First-principles data

2H-molybdenum disulphide [P6_3/mmc, hexagonal], rhenium dopant on a molybdenum site paired with a carbon dopant on a sulfur site, 2H polytype, at the measured lattice, charge +1, atom: Mo with 1 C at 2.01 Å and 5 S at 2.41 to 2.44 Å, 2.0 Å from the defect by PBEsol ΔSCF on r²SCAN geometries (remark: such values missed their lab check, which had only other elements) => core-level Mo 3d binding-energy shift (relative to the perfect crystal) 0.28 eV
the reaction Ru(C2H5)Cp(CO)2* → Ru(C2H5)(CO)2* + (Cp)* on Ru(10-15) precovered with 8.9 O per nm², 1.69 nm² cell by harmonic transition-state theory on rev-vdW-DF2 (remark: this method missed its lab check on clean surfaces' barriers; the layer has a lower arrangement that the search missed; the layer rearranges into a higher form than its reference, and a lower one may exist; the search may have missed a lower arrangement of the layer; DFT didn't follow the whole path; may be too fast, as any rise to the separated fragments isn't counted) => log10 of the reaction probability per collision from the gas (300 °C, if the layer doesn't block it) -4.8
the reaction Ti(C6H6)2(g) + SiH3CH3(g) → TiSi(s) + 19/9 C6H6(g) + 2 H2(g) + 1/3 CH4(g) by ωB97M(2) with measured sublimation enthalpies and rev-vdW-DF2's formation energy of the solid (remark: the same calculation in ωB97M-V missed its lab check) => reaction enthalpy at 298 K -1.31 eV
parallel bilayer of CdI2-type ZnBr2 on GaSe in AbbA CaB stacking, sites labeled bottom to top, uppercase for anions and lowercase for cations, strained to the same lattice parameter by r²SCAN+rVV10 (remark: not checked against measurements) => valence band maximum relative to the vacuum above (at 0.21 of the way from Γ to K) -5.951 eV, share of the valence band maximum on layer 1 from the bottom 96 %, share of the valence band maximum on layer 2 from the bottom 4 %, conduction band minimum relative to the vacuum above (at M) -3.487 eV, share of the conduction band minimum on layer 1 from the bottom 42 %, share of the conduction band minimum on layer 2 from the bottom 58 %
zinc-blende gallium arsenide [F-43m, cubic], gallium-on-arsenic antisite defect paired with a carbon dopant on an arsenic site, charge +1, Cs symmetry, local vibrational mode: the 3rd highest of 3, mainly a stretch of Ga-C by RPBE at r²SCAN's lattice (remark: the structure may be metastable in r2SCAN; the ground state's spin is unsure) => harmonic wavenumber (64-site cell, one k-point) 563 cm-1
alpha-quartz SiO2 [P3221], F on O's site next to a vacancy of O, net spin 0 μB at charge +1 and 1 μB at charge 0 by r²SCAN + one-dimensional multiphonon theory with HSE06 coupling (remark: one vibration describes it poorly; the carrier changes its orbital on the way; such values missed their lab check badly, and real capture can be far faster) => direct multiphonon capture cross-section at 300 K (hole capture at charge 0) 9.8e-21 cm²
bare Mo(110), ordered monolayer of the carboxylic acid C12H25NO2 (R-COOH → RCOO* + ½ H2, R = 11-aminoundecyl), 4.77 molecules per nm², 1 per cell by r²SCAN+rVV10 on rev-vdW-DF2 geometries (remark: this kind of calculation missed its lab check; such changes were mostly too negative; a carboxylate has bent over, and binds through its carbon too) => change in work function on coating -1.73 eV
amorphous 1:3:6 indium-gallium-zinc oxide, Zn atom (neighbours O at 1.94, 1.98 and 1.98 Å; H at 1.62 Å; nearest metal Zn at 2.78 Å; 1.62 Å from the defect) at an O vacancy holding one H (charge -1; as H on metal; the missing O was bonded to 1 Ga and 3 Zn; nearest metals Zn at 1.7 Å, Ga at 1.8 Å, Zn at 2.1 Å, Zn at 2.1 Å and Ga at 3.4 Å) by HSE06 ΔSCF on r²SCAN geometries (remark: not checked against measurements; a learned potential made the glass; it may ionize in a larger cell; metals trap two of the electrons, and in HSE06 such forms are almost never as stable as charge +1; without the cell's charged background, about 0.2 eV higher per unit of positive charge) => core-level Zn 2p binding-energy shift (relative to its element's mean in the defect-free film) -0.23 eV
Zn at the Cu/rock-salt TaN coincidence interface (Cu(111) ∥ TaN(111), Ta-terminated), solute coverage 1 atom per 0.72 nm², 13:9 coincidence cell, 13.9° rotation, TaN strained -2.3% and -2.3% by DFT-r2SCAN (remark: not checked against measurements; an idealized interface, with no sites tried inside the TaN; the partner has distorted; the conductor would break within itself first) => free-surface segregation energy from a substitutional site in bulk Cu (negative if bound) (solute on the TaN fracture surface) -0.28 eV
cubic diamond (carbon), substitutional rhodium atom, charge 0, spin 1/2, about C3v symmetry, nucleus: C with 4 C at 1.49 to 1.56 Å and 1 Rh at 2.49 Å, 1.49 Å from the atom with the most spin, mean of 3 alike by DFT-HSE06 => isotropic ¹³C hyperfine coupling a -17.2 MHz, axial ¹³C hyperfine coupling b (A∥ = a + 2b) 0.68 MHz, net spin on the atom (in its Voronoi cell) 0.000 electrons, net s spin on the atom (in its PAW sphere) -0.003 electrons, net p spin on the atom (in its PAW sphere) -0.012 electrons
diamond cubic silicon, interstitial nickel atom paired with a substitutional sulfur atom, lowest-energy configuration for each charge state by DD-r²SCAN => relaxation volume (charge 0) 3.1 Å³, slope of the formation energy with tensile biaxial strain in the (001) plane (charge 0, minimum over orientations) -131 meV/%, slope of the formation energy with tensile biaxial strain in the (001) plane (charge 0, maximum over orientations) 29 meV/%, slope of the formation energy with tensile strain under uniaxial stress along [110] (charge 0, minimum over orientations) -161 meV/%, slope of the formation energy with tensile strain under uniaxial stress along [110] (charge 0, maximum over orientations) 38 meV/%
A-type lanthana, germanium dopant on a lanthanum site paired with an aluminum dopant on a lanthanum site, charge -1, C1 but nearly Cs symmetry, atom: the defect's Al, with 4 O as neighbours by DFT-r2SCAN => on-site force constant (stiffest axis, with all other atoms held) 28.8 eV/Å², on-site force constant (middle axis, with all other atoms held) 24.0 eV/Å², on-site force constant (softest axis, with all other atoms held) 18.4 eV/Å²
zirconium disilicide [Cmcm, orthorhombic], Ta_i diffusion, lattice parameters ordered b > a > c by optB86b-vdW on r²SCAN geometries (remark: not checked against measurements) => migration barrier (along [100]) 2.01 eV, migration barrier (within the (010) plane) 2.06 eV, upper bound on the migration barrier (in all three dimensions) 4.94 eV, solution energy at the highest saddle (against bulk Ta) 4.80 eV
monoclinic hafnia [P2_1/c, monoclinic], interstitial nitrogen atom paired with a tin dopant on a hafnium site, charge +2, spin 1/2, about C1 symmetry, nucleus: O with 1 N at 1.37 Å and 3 Hf at 2.24 to 2.41 Å, 1.37 Å from the atom with the most spin by r²SCAN on HSE06 geometries => quadrupole coupling eQVzz/h of ¹⁷O -11.9 MHz, net spin on the atom (in its Voronoi cell) 0.108 electrons
a Ga dangling bond (backed by three N) near the interface of Si3N4 on the polar faces of Al0.25Ga0.75N, 0.6 Å into the Al0.25Ga0.75N from interface 1, the metal face, (0001), of Al0.25Ga0.75N against Si3N4, total charge 0, reaction: Ga-H → bare Ga + H on a nearby anion by HISS (remark: one path at one site in one model; the products have a lower arrangement; not checked against measurements) => reaction energy (final less initial state) 1.87 eV
β-gallium(III) oxide [C2/m, monoclinic], oxygen vacancy paired with a zirconium dopant on a gallium site, CN(Ga site) = 6 O at 2.00 Å on average, CN(O site) = 3 Ga at 1.87 Å on average, total moment 1 μ_B in the +2 charge state and 0 μ_B in the +1 charge state, using the metastable structure of the +2 charge state by DD-r²SCAN (remark: one charge is never the lowest (negative U); the pair isn't bound at some charges; such barriers missed their lab check, and real ones can be far lower) => classical capture barrier from the configuration-coordinate curves (electron capture at charge +2) 0.51 eV, Marcus capture barrier (electron capture at charge +2) 0.51 eV
In_As near the HfO2/InAs(001) interface with In termination of the InAs, 8.2 Å into the InAs from interface 1, the upper cation-terminated (001) face of InAs against HfO2, site bonded to 4 In by DFT-r2SCAN (remark: one site in one model; not converged with the cell's size; the same calculation in HSE06 missed its lab check) => effective correlation energy U (charge +1) 0.26 eV
cobalt [Fm-3m, cubic], Mn_Co-C_i pair, 108-atom host supercell by RPBE on rescaled r²SCAN geometries (remark: not checked against measurements) => binding energy (of the most stable configuration found, positive if they attract) 0.113 eV
niobium diboride [P6/mmm, hexagonal], interstitial lithium atom by RPBE on r²SCAN geometries (remark: not checked against measurements; it pushes an atom of B off its site) => solution energy (against bulk Li) 6.12 eV
Cu2O [Pn-3m], interstitial Pd by G0W0 from r²SCAN + r²SCAN relaxation energies (remark: a lower state may be missing; spin-orbit coupling matters here, and is left out; less sure for a partly filled d or f shell; not converged with the cell's size; not checked against measurements) => transition level above valence band (0/-1) 1.20 eV
zinc-blende indium phosphide, tin dopant on an indium site paired with an oxygen dopant on a phosphorus site, trigonal C_3v center, charge q = 0 by HSE06 at r²SCAN's lattice => mean distance from O to 3 In neighbours (for the defect's O, 64-site cell, one k-point) 2.175 Å
amorphous 5:1:3 indium-gallium-zinc oxide, O atom (bonded to 2 In and 2 Zn; 1.72 Å from the defect) at interstitial H (charge -1; as a hydroxyl; nearest metals In at 2.3 Å, Zn at 2.5 Å, In at 2.5 Å, In at 2.7 Å and Zn at 3.0 Å) by HSE06 on r²SCAN geometries (remark: such values missed their lab check; a learned potential made the glass; metals trap two of the electrons, and in HSE06 such forms are almost never as stable as charge +1; includes a lasting rearrangement of the glass) => quadrupole coupling C_Q of ¹⁷O 3.10 MHz
Si0.5Ge0.5(100)-(2×1), with one Cl on each dimer atom, one impact of a neutral 25 eV Kr atom, incident along the normal, aimed at a point 0.1 Å from the highest Si atom, on a line that passes 0.64 Å from Cl 1.9 Å above the top and 0.10 Å from Si at the top, slab at 0 K by r²SCAN molecular dynamics (remark: not checked against measurements; one trajectory, not a mean) => kinetic energy of the reflected Kr 1.10 eV, share of its energy that the reflected Kr keeps 4.4 %, exit angle of the reflected Kr (from the normal) 12 degrees, scattering angle of the reflected Kr (from its incident direction) 168 degrees
amorphous phase of Ta3N5, reaction Ta-N + HBr → Ta-Br + H-N of one molecule with one Ta-N bond, one bond selected for low ETS, r = 1.9 Å, CN(attacked Ta) = 6 N, CN(leaving N) = 2 Ta, θ(Ta–N–Ta) = 145° by r²SCAN+rVV10 (remark: a learned potential made the glass; other bonds change too; the molecule splits at another bond first; the attacked bond doesn't fully break) => zero-point correction to the reaction energy (from the free gas and the empty glass) 0.18 eV